DFT results

CHGNet 0.3.0 (machine-learned potential) gives InTe in Fm-3m (-2% biaxial strain in the (111) plane) a strain energy E$_s$ of 0.248 meV/atom and an average in-plane normal stress (+ tensile, − compressive) of -0.133 GPa.